DFT results

| crystal | symmetry | system | method | computed VBM–CBM gap [eV] |
|---|---|---|---|---|
| V3SnGe5 | C2 | - | HISS+SOC | 0.00 |
| InWN3 | Pmc21 | +3% biaxial strain in the (001) plane | AK13 | 1.50 |